Formula, Symmetry, System, Method, Remark, Result
formation of [In(C6H5O)(H2O)5]²⁺ from [In(H2O)6]³⁺ and C6H5O⁻ in aqueous solution with release of H2O, -, "ligand, in any protonation state: phenolate", PBE0-D3(BJ)/SMD//B3LYP-D4 with no outer waters, the same calculation in ωB97M-V/SMD missed its lab check; the method's mean absolute error on like measurements is 8.8 log units, log₁₀ K_bind (25 °C) 15.0
unsupported 6-cation-layer (100) slab cleaved from ferroelectric o-Hf0.5Zr0.5O2 (Pca21), -, "unpassivated surfaces, 1×2 in-plane supercell, polar direction c, Hf and Zr ordered in alternate layers", r2SCAN+rVV10, not checked against measurements, interlayer spacing between cation layers 1 and 2 (numbered from the positively polarized surface) 2.652 Å; interlayer spacing between cation layers 2 and 3 (numbered from the positively polarized surface) 2.645 Å; interlayer spacing between cation layers 3 and 4 (numbered from the positively polarized surface) 2.638 Å; interlayer spacing between cation layers 4 and 5 (numbered from the positively polarized surface) 2.646 Å; interlayer spacing between cation layers 5 and 6 (numbered from the positively polarized surface) 2.664 Å
tetragonal (P4mm) BaTiO3(001) sandwiched between RuO2-terminated SrRuO3(001) electrodes under short-circuit conditions, -, "9 cation planes thick, ending in BaO, cubic perovskite SrRuO3 strained to fit the film, abrupt single-domain model, polarity named as it started, planes counted from the interface that the polarization points away from", r2SCAN+rVV10, not checked against measurements; the film lost most of its polarization as it relaxed, mean Bader charge per cation in cation plane 7 1.56 e; mean Bader charge per cation in cation plane 8 2.30 e; mean Bader charge per cation in cation plane 9 1.57 e
HfO2 in the tetragonal P42/nmc phase with 12.5% indium and 12.5% niobium substitution on the cation sublattice, -, "fully relaxed, single Hf24In4Nb4O64 SQS", r2SCAN+rVV10, "not checked against measurements; the tetragonal cell is distorted, and is tetragonal only on average", Hill-averaged bulk modulus 182 GPa; shear modulus (Voigt–Reuss–Hill average) 52 GPa
bcc W(100) with a single Si adatom per supercell, -, lateral cell area of 161 Å², r2SCAN + Boltzmann transport, this method missed its lab check; the bare face reconstructs in this cell, 1 - p (0 for a specular surface) 0.641; thickness-normalised excess resistivity Δρ·d for one surface of a thick film 12.47 μΩ cm nm; diffuse scattering cross section per defect 34.5 Å²; Δ(ρt)/nd with nd in nm⁻² (clean surface as reference) 6.71 μΩ cm nm
interstitial H in the subsurface of Si-terminated CoSi2(111), -, "areal hydrogen concentration 2.0 nm⁻², lowest-energy configuration with the atom in the first 2.58 Å below the surface", rev-vdW-DF2, this method missed its lab check on pure metals; the thin clean slab is slightly more stable with its upper planes slid, ΔE_abs for ½ H2(g) → H(abs) (exothermic negative) 0.77 eV; E_rel with respect to H_ads 1.13 eV
bare TiN(100) versus amorphous Si3N4 with 4.3 NH2 and 4.3 NH per nm², -, "initial uptake of (2,4-dimethylpentadienyl)(ethylcyclopentadienyl)ruthenium after the inhibitor ethanol (100 Pa; a layer with a one-molecule gap in each cell wherever it stays), precursor at 10 Pa", transition-state theory on optB88-vdW//r2SCAN+rVV10 (no better than guessing on published processes), "r2SCAN+rVV10 missed its lab check on sticking probabilities; first steps on ideal surfaces, not a film's selectivity; one patch of a glass that a learned potential made; the slab has a lower form; this approach missed its lab check on selectivity; uptake on Si3N4 is rough; uptake on TiN(100) is rough", decimal log of the ratio of uptake rates on TiN(100) and on Si3N4 at 250 °C -26.6; decimal log of the ratio of uptake rates on TiN(100) and on Si3N4 at 350 °C -23.3
ZrCp(NMe2)3 adsorbed on bare Mo(110), -, "molecular adsorbate, areal density 0.89 nm⁻²", rev-vdW-DF2, the same calculation in r2SCAN+rVV10 missed its lab check, adsorption energy (negative if bound) -3.18 eV
clean Mo(110) vs. amorphous SiO2 with 4.1 OH/nm², -, "initial uptake of triethylaluminium after the inhibitor aniline (100 Pa; a layer with a one-molecule gap in each cell wherever it stays), precursor pressure at the surface 10 Pa", transition-state theory on r2SCAN+rVV10 (no better than guessing on published processes), "this method missed its lab check on sticking probabilities; first steps on ideal surfaces, not a film's selectivity; one patch of a glass that a learned potential made; the slab has a lower form; this approach missed its lab check on selectivity; uptake on Mo(110) may be too high", log10 of the Mo(110)/SiO2 uptake rate ratio at 150 °C 0.0; log10 of the Mo(110)/SiO2 uptake rate ratio at 250 °C 0.0
gaseous SiH2Br2, -, -, PBE0-D3(BJ), -, "Si-H bond distance, center to ligand 1.475 Å; Si-Br bond distance, center to ligand 2.205 Å; IAO partial charge of the central Si atom 0.72 e; q(Si) of the central atom from Bader analysis 2.69 e"
CH3CH2CH2CH3 adsorbed on Al/Rh-terminated RhAl(110), -, -, RPBE//rev-vdW-DF2, the same calculation in rev-vdW-DF2 missed its lab check, "adsorption energy E_ads (negative = bound) 0.29 eV; E_f (vs. CH4(g), H2(g)) 2.67 eV"
"NH2/NH-terminated β-Si3N4(0001) (6.0 NH2 nm⁻², 6.0 NH nm⁻²)", -, "reaction N-H* + SiH(NMe2)3 → N-Si(NMe2)3* + H2 (first ligand exchange), 1.50 nm² simulation cell", r2SCAN+rVV10, not checked against measurements, "adsorption energy before reaction (negative if bound) -0.63 eV; overall reaction energy, from separated reactants to separated products -0.71 eV; E_rxn with the gaseous product still adsorbed, relative to the separated reactants -0.17 eV"
gas-phase dissociative electron attachment e⁻ + EtCHO → CH2CHO + CH3⁻, -, parent molecule: propanal, r2SCAN-D4//ωB97X-D3(BJ), not checked against measurements, thermochemical threshold at 0 K 3.29 eV
biaxially strained (−1.5%) clean Si(001)-(2×1), -, "reaction SiHCl3(g) → SiHCl2* + Cl* (dissociative adsorption; the two halves go to the two atoms of one dimer) at whichever two nearby dimer atoms give the lowest path (bare Si and bare Si), 2.29 nm² simulation cell", RPBE//r2SCAN+rVV10, not checked against measurements, adsorption energy before reaction (negative if bound) 0.16 eV; E_rxn (product vs. separated reactants) -1.47 eV
"amorphous WO3 with an OH density of 4.1 nm⁻², as a model of native W oxide", -, "reaction O-H* + HfCp2Cl2 → O-Hf(C5H5)2Cl* + HCl (HfCp2Cl2 = dichlorobis(cyclopentadienyl)hafnium), 1.46 nm² periodic slab model", ωB97M-V//r2SCAN+rVV10, r2SCAN+rVV10 missed its lab check on barriers; a lower path may exist; a structure isn't fully relaxed; one patch of a glass that a learned potential made, activation barrier from the adsorbed state 0.80 eV; apparent activation energy relative to the separated reactants -0.25 eV
Co, P63/mmc, "cleavage through a sheet of Zn on Co sites in the (0001) plane, 4.78 Zn per nm² or 1 per 4 primitive cells of the plane, neutral cell, cut between atomic planes 1.98 Å apart", r2SCAN+rVV10 on rescaled PBEsol geometries, the same calculation in PBEsol missed its lab check, "E_seg per Zn atom (bulk → relaxed cleavage surface, negative values weaken cohesion) -0.75 eV; relative change in relaxed work of separation with respect to the pure crystal -11.2 %"